## Ga3Al3As2Sb4 [Pmm2, no. 25], Si-on-As substitution (SiAs), 1 in 8
LDA results
remark: doubtful: it includes the strain energy of another functional's geometry
substitutional energy: 1.12 eV

## wurtzite-stannite copper cadmium tin sulfide, Bi-on-Cd substitution (BiCd), 1 in 4
HSE06 results
substitutional energy: 2.68 eV

## stannite Cu2CdGeSe4 [I-42m], Ag substituting for Cd, 1 in 5
HSE06 results
remark: doubtful: it includes the strain energy of another functional's geometry
substitutional energy: 1.52 eV

## Pb3SSe2 [P-1, no. 2], As-on-Se substitution (AsSe) (site 1 of 2), 1 in 8
SevenNet-0 (machine-learned potential) results
substitutional energy: 1.22 eV

## Rb2PbZnF6 [Fm-3m, no. 225], Br-on-F substitution (BrF), 1 in 24
PBEsol+D3(BJ) results
remark: doubtful: it includes the strain energy of another functional's geometry
substitutional energy: 2.66 eV

## Sc2GeS [R-3m, no. 166], Cl-on-S substitution (ClS), 1 in 7
r2SCAN+rVV10 results
remark: doubtful: it includes the strain energy of another functional's geometry
substitutional energy: 0.83 eV

## SrMgAlSn2 [I-4m2, no. 119], Sb-on-Sn substitution (SbSn), 1 in 10
r2SCAN results
substitutional energy: -0.44 eV

## Sn2Ge3Si7 [Pm, no. 6], C-on-Ge substitution (CGe) (site 2 of 3), 1 in 6
LDA results
remark: doubtful: it includes the strain energy of another functional's geometry
substitutional energy: 1.91 eV

## Ca3NTe [R-3m, no. 166], Se-on-Te substitution (SeTe), 1 in 7
PET-MAD-S 1.6 (machine-learned potential) results
substitutional energy: -0.11 eV

## MgCd7Te8 [Cm, no. 8], S-on-Te substitution (STe) (site 3 of 8), 1 in 24
MACE-MPA-0 (machine-learned potential) results
substitutional energy: -0.14 eV

## MgCu2SiS4 [Pmn21], As substituting for Si, 1 in 4
MACE-MPA-0 (machine-learned potential) results
substitutional energy: 2.20 eV

## PbN2S2 [P212121, no. 19], Se-on-S substitution (SeS) (1-fold site), 1 in 16
HSE06 results
remark: doubtful: it includes the strain energy of another functional's geometry
substitutional energy: 0.05 eV

## Hf2Pt2Se5Te3 [Pm], Cl substituting for Se (site 3 of 5), 1 in 10
r2SCAN+D3(BJ) results
substitutional energy: -0.58 eV

## chalcopyrite silver indium sulfide [I-42d, no. 122], Zn-on-In substitution (ZnIn), 1 in 8
PET-OMAD-S+D3(BJ) (machine-learned potential) results
substitutional energy: 0.16 eV

## HfZrGe2 [Pmc21, no. 26], Pb-on-Ge substitution (PbGe) (next to 2 Ge, 4 Hf and 3 Zr), 1 in 16
PET-OMat-S (machine-learned potential) results
substitutional energy: 2.10 eV

## h-yttrium indium oxide, Ru-on-In substitution (RuIn), 1 in 6
LDA results
remark: doubtful: it includes the strain energy of another functional's geometry
substitutional energy: 3.84 eV

## La2NiGa8 [Cmmm, no. 65], Al-on-Ga substitution (AlGa) (site 2 of 3), 1 in 24
HSE06 results
remark: doubtful: it includes the strain energy of another functional's geometry
substitutional energy: 0.21 eV

## Cs2OsCl5Br [I4mm, no. 107], I-on-Br substitution (IBr), 1 in 4
PBEsol results
substitutional energy: 0.48 eV

## rutile-type silica, Cd-on-Si substitution (CdSi), 1 in 16
PBEsol results
substitutional energy: 10.38 eV

## Zr5In [P-62m], Pb substituting for In, 1 in 6
r2SCAN+SOC results
substitutional energy: 0.29 eV

## SrY2O4 [Fd-3m], Lu substituting for Y, 1 in 8
SevenNet-l3i5 (machine-learned potential) results
substitutional energy: -0.36 eV

## hawleyite (cadmium sulfide), Te-on-Cd substitution (TeCd), 1 in 16
PBEsol results
substitutional energy: 2.74 eV

## InSbSe3, Pb substituting for In in a sheet, 1 in 4
HSE06 results
remark: doubtful: it includes the strain energy of another functional's geometry
substitutional energy: 0.94 eV

## ScIn2AlN4 [R3m, no. 160], Ge-on-Al substitution (GeAl), 1 in 4
PBEsol results
substitutional energy: 3.50 eV

## Ti4Ir7Si6 [Im-3m, no. 229], Nb-on-Ti substitution (NbTi), 1 in 8
r2SCAN results
substitutional energy: 1.27 eV

## Te4O9 [R-3, no. 148], Nb-on-Te substitution (NbTe) (6-fold site), 1 in 8
r2SCAN results
remark: doubtful: it includes the strain energy of another functional's geometry
substitutional energy: -4.99 eV

## Hf5Co2Pt [Fmmm, no. 69], Cu-on-Co substitution (CuCo), 1 in 8
SevenNet-0 (machine-learned potential) results
remark: doubtful
substitutional energy: 0.83 eV

## hexagonal YGaO3 [P63cm, no. 185], Fe-on-Ga substitution (FeGa), 1 in 6
PBEsol results
substitutional energy: 1.87 eV

## L21 Co2FeAl, W-on-Co substitution (WCo), 1 in 16
LDA results
remark: doubtful: it includes the strain energy of another functional's geometry
substitutional energy: 1.58 eV

## Fe2B [I4/mcm], Cu substituting for Fe, 1 in 16
SevenNet-0 (machine-learned potential) results
substitutional energy: 1.58 eV

## Pb3Zr2TiO9 [Amm2], Ta substituting for Zr, 1 in 4
PBEsol results
substitutional energy: 1.78 eV

## Cu3SbSe4 [I-42m, no. 121], Nb-on-Sb substitution (NbSb), 1 in 4
vdW-DF3-opt1 results
remark: doubtful: it includes the strain energy of another functional's geometry
substitutional energy: -1.15 eV